DFT results

Formula & System & Theory & Remark & Result \\
\hline
pristine Ru(0001) & HfCl4 adsorbed on a full inhibitor layer of imidazole (bound by imidazole → C3H3N2* + ½ H2; 4.4 per nm²), less one molecule per cell,, in-plane cell area 1.57 nm², pressure of the gas 10 Pa & transition-state theory on optB88-vdW//r²SCAN+rVV10 & not checked against measurements; with estimated vibrations & common logarithm of the fraction of sites occupied by the intact molecule at equilibrium at 250 °C, disregarding reactions 0.0 \\
amorphous HfO2 with 6.7 OH per nm² & tris(cyclopentadienyl)lanthanum adsorbed on a full inhibitor layer of (dimethylamino)trimethylsilane (bound by SiMe3(NMe2) + H* → SiC3H9* + C2H7N; 2.5 per nm²), 1.19 nm² cell, gas at 10 Pa & transition-state theory on ωB97M-V//r²SCAN+rVV10 & not checked against measurements; one patch of a glass that a learned potential made; with estimated vibrations & common logarithm of the fraction of sites occupied by the intact molecule at equilibrium at 250 °C, disregarding reactions -2.0 \\
bare TiN(100) slab & MoCl5 adsorbed on a full inhibitor layer of diethyl disulfide (bound by Et2S2 → 2 C2H5S*; 2.8 per nm²), less one molecule per cell,, in-plane cell area 1.78 nm², pressure of the gas 10 Pa & transition-state theory on optB88-vdW//r²SCAN+rVV10 & not checked against measurements; the adsorbed precursor is ionized, so this holds only at about one per cell; with estimated vibrations & common logarithm of the fraction of sites occupied by the intact molecule at equilibrium at 400 °C, disregarding reactions -0.7 \\
bare W(110) & (cyclopentadienyl)tris(dimethylamido)hafnium adsorbed on a full inhibitor layer of 1-octanethiol (bound by OctSH → C8H17S* + ½ H2; 6.1 per nm²), 1.48 nm² cell, gas at 10 Pa & transition-state theory on optB88-vdW//r²SCAN+rVV10 & not checked against measurements; with estimated vibrations & common logarithm of the fraction of sites occupied by the intact molecule at equilibrium at 250 °C, disregarding reactions -9.4 \\
pristine Cu(111) & (1,3-cyclohexadiene)(methylcyclopentadienyl)iridium adsorbed, in-plane cell area 0.88 nm², pressure of the gas 10 Pa & transition-state theory on optB88-vdW//r²SCAN+rVV10 & not checked against measurements & common logarithm of the fraction of sites occupied by the intact molecule at equilibrium at 250 °C, disregarding reactions -6.1 \\
pristine Mo(110) & Mo(CO)6 adsorbed on a full inhibitor layer of acetic acid (bound by AcOH → C2H3O* + O* + ½ H2; 3.9 per nm²), in-plane cell area 1.54 nm², pressure of the gas 10 Pa & transition-state theory on optB88-vdW//r²SCAN+rVV10 & not checked against measurements; with estimated vibrations & common logarithm of the fraction of sites occupied by the intact molecule at equilibrium at 250 °C, disregarding reactions -6.7 \\
α-cristobalite SiO2(101) with 4.9 OCH3 per nm² & HfCl4 adsorbed, 1.63 nm² cell, gas at 10 Pa & transition-state theory on optB88-vdW//r²SCAN+rVV10 & not checked against measurements & common logarithm of the fraction of sites occupied by the intact molecule at equilibrium at 250 °C, disregarding reactions -4.0 \\
a-Si3N4 with an areal density of 4.3 per nm² for NH2 and 4.3 per nm² for NH & tetrakis(dimethylamido)hafnium adsorbed on a full inhibitor layer of octylphosphonic acid (bound by OctPO3H2 + NH2* → PC8H18O3* + NH3; 4.3 per nm²), in-plane cell area 1.16 nm², pressure of the gas 10 Pa & transition-state theory on rev-vdW-DF2//r²SCAN+rVV10 & not checked against measurements; one patch of a glass that a learned potential made; the slab has a lower form; with estimated vibrations & common logarithm of the fraction of sites occupied by the intact molecule at equilibrium at 250 °C, disregarding reactions -11.1 \\